Task: estimate the r²SCAN+SOC result for Pd8 Te1 (I4/mmm, #139) (+2% uniaxial strain along [001], other dimensions held).
Answer: calculated E_gap 0.00 eV